| Formula | Case | Theory | Remark | Result |
|---|---|---|---|---|
| gas-phase reaction TiBr3 → TiBr2 + Br | - | RPBE//PBE0-D3(BJ) | not checked against measurements | ΔH$_{rxn}$ at 298 K 369.3 kJ/mol |
| Ag_Ta in a-Ta$_{75}$Si$_{25}$ | averaged over sites | r²SCAN | not checked against measurements; a learned potential made the glass; sites were chosen for an easy hop of the host's atom | binding energy with an adjacent tantalum vacancy, positive when binding is favorable 0.36 eV; jump barrier into an adjacent tantalum vacancy 0.37 eV; activation energy of the vacancy hop relative to that of Ta itself (difference in barriers minus vacancy binding) -0.48 eV |
| Ge + La system (two neutral atoms in free space) | lowest-energy electronic solution found, head-on encounter, energy as E$_{CM}$ | scalar-relativistic Hartree-Fock | not checked against measurements | minimum approach distance at an energy of 1000 eV 0.669 Å; minimum approach distance at an energy of 3000 eV 0.4724 Å |
| gas-phase dissociative electron attachment e⁻ + ZnCl(Me-amd) → Zn(Me-amd) + Cl⁻ | Me-amd: N,N'-dimethylacetamidinato | r2SCAN-D4//ωB97X-D3(BJ) | not checked against measurements | reaction threshold energy from thermochemistry at 0 K 1.05 eV |
| gas-phase reaction GaBr3(OMe2) → GaBr3 + Me2O | - | CCSD(T)//PBE0-D3(BJ) | - | bond dissociation enthalpy at 298 K 99.2 kJ/mol |
| ligand-transfer intermediate in the gas-phase reaction GaF3 + AlCl3 → GaClF2 + AlCl2F | singlet, with both the old and the new bonds | PW6B95-D3(BJ)//ωB97X-D3(BJ) | not checked against measurements | H(298 K) − ΣH(free reactants, 298 K) -183.0 kJ/mol |
| methylated a-SiO$_2$ representing SiOCH, with surface densities of 2.8 nm⁻² for Si-CH$_3$ and 1.4 nm⁻² for OH | tris(acetylacetonato)ruthenium adsorbed on a full inhibitor layer of (dimethylamino)trimethylsilane (bound by SiMe3(NMe2) + H* → SiC3H9* + C2H7N; 0.7 per nm²), A = 1.45 nm² per cell | optB88-vdW//r2SCAN+rVV10 | not checked against measurements; crowded by its periodic images; one patch of a glass that a learned potential made; the slab may have a lower form | energy of molecular adsorption, with negative values meaning bound -1.53 eV |
| In on As's site near the interface of Al2O3 on In-terminated InAs(001) | 5.1 Å into the InAs from interface 1, the upper cation-terminated (001) face of InAs against Al2O3, at a site bonded to 4 In | HSE06 | one site in one model; this method missed its lab check | Fermi-contact term A$_{iso}$ for In-115, atom of highest spin density, q = -1 -97.2 MHz |
| C6H6 adsorbed on Mo(110) precovered with 4.5 CN per nm² | 1.12 nm² cell | rev-vdW-DF2 | the layer rearranges into a higher form than its reference, and a lower one may exist | Bader net charge Q$_{ads}$ -0.64 e; work function shift upon adsorption -0.68 eV; top harmonic vibrational frequency of the adsorbed species 3104 cm^-1 |
| amorphous In-Ga-Zn oxide (In:Ga:Zn = 5:1:3) | O atom (bonded to 1 In and 2 Zn; to 1 In and 3 Zn without the defect; 2.75 Å from the defect) at interstitial H (charge -1; as H on metal; nearest metals Zn at 1.7 Å, In at 1.8 Å, Zn at 2.6 Å, Zn at 3.1 Å and Ga at 3.2 Å) | r²SCAN | not checked against measurements; a learned potential made the glass; usually not the lowest form at this charge; without the cell's charged background, about 0.2 eV higher per unit of positive charge; with the core hole its sign may differ | initial-state O 1s core-level shift (CLS) from the mean O binding energy in the defect-free film -0.21 eV; O 1s binding energy shift in the initial-state approximation, relative to the same atom without the defect -0.11 eV |
| shorted MIM capacitor with a wurtzite Al$_{0.67}$Sc$_{0.33}$N(0001) dielectric and Rh(110) electrodes | 8 cation layers thick, ordered alloy with zigzag minority-cation chains, fcc Rh strained to match the film, abrupt interfaces, single domain, layers numbered from the interface the polarization points away from | r2SCAN+rVV10 | not checked against measurements; the electrode is strained by up to 5.0% | LDOS at E$_F$ (cation plane 1) 0.039 per eV per cation; LDOS at E$_F$ (cation plane 2) 0.0054 per eV per cation; LDOS at E$_F$ (cation plane 3) 0.00051 per eV per cation; LDOS at E$_F$ (cation plane 4) 0.00013 per eV per cation; LDOS at E$_F$ (cation plane 5) 0.00016 per eV per cation; LDOS at E$_F$ (cation plane 6) 0.0010 per eV per cation |
| aqueous cleavage of the Si-H bond of Si(OSiH3)(SiH3)2-H (a cluster model of silicon's native oxide) by F⁻ | with 3 extra explicit water molecules and 1 M etchant, via an associative route | ωB97M-V/C-PCM//B3LYP-D4 | this method missed its lab check | free energy of the pre-reaction complex with respect to the isolated reactants at 25 °C 24.5 kJ/mol; Gibbs free energy change for forming the intermediate adduct from the separated reactants at 25 °C 24.7 kJ/mol; Gibbs free energy ΔG at 25 °C of the second transition state, in which the Si–H bond breaks and hydrogen is transferred, referenced to infinitely separated reactants 89.1 kJ/mol; G$_{rel}$ of the product complex (25 °C, reference: infinitely separated reactants) -56.1 kJ/mol |